Formula & Symmetry & Theory & Remark & Energy of mixing from AgCuCdSnSe4 and AgCuCdSnS4 in the I-4 structure [meV/atom] \\
\hline
AgCuCdSnSe$_{3}$S & P1 & sX-LDA & doubtful: it includes the strain energy of another functional's geometry & 0.447 \\
AgCuCdSnSe2S2 & P1 & r²SCAN+rVV10 & - & 0.869 \\